Simulation summary

crystal & case & functional & remark & charge state at the electrode Fermi level [e] \\
\hline
Cl_O point defect in a-HfO2 sandwiched by Ru(0001) contacts & site in the amorphous HfO2 film with 3 Hf bonds, 8.6 Å from the electrode's outermost plane at interface 1, 10.5×10¹³ cm⁻² & LAK & one site in one model; the charge is unsure & 1 \\